Task: estimate the r²SCAN result for Ca on Ga's site next to a vacancy of Ga in beta-Ga2O3 [C2/m] (on the Ga site with 4 O neighbours at a mean 1.84 Å and the Ga site with 6 O neighbours at a mean 2.00 Å, net spin 1 μB at charge -1 and 0 μB at charge -2) (remark: one charge is never the lowest (negative U)).
Answer: mass-weighted displacement ΔQ between the charge states (-1/-2) 3.88 amu^½ Å and largest displacement of an atom between the charge states (-1/-2) 0.46 Å

Task: estimate the r²SCAN+rVV10 result for a neutral N atom on Si's site in clean Si(001)-2×1, strained by +3.0% in its plane (2.51 nm² cell) (remark: a bare dimer is flat rather than buckled in some state; includes a rearrangement of the surface; on this stretched face a flat dimer may be lower).
Answer: mean length of the N atom's bonds to the host (in the third atomic layer (under a dimer row)) 1.96 Å and mean length of the N atom's bonds to the host (in the sixth atomic layer) 2.05 Å

Q: What does PBEsol on rescaled r²SCAN geometries give for B migration by the interstitial mechanism in Ta [Im-3m] (remark: the same calculation in r2SCAN missed its lab check on diffusivities)?
A: The migration barrier for diffusion in three dimensions (without zero-point energy) is 1.02 eV and the migration barrier for diffusion in three dimensions (with zero-point energy from r2SCAN) is 0.98 eV.

Task: estimate the PBEsol ΔSCF on r²SCAN geometries result for substitutional Nb on the Zr site paired with F at an interstitial site in monoclinic ZrO2 (charge 0, atom: Nb with 7 O at 1.92 to 2.30 Å, part of the defect) (remark: such values missed their lab check, which had only other elements).
Answer: core-level Nb 3d binding-energy shift (relative to Nb on Zr's site at charge +1) -0.28 eV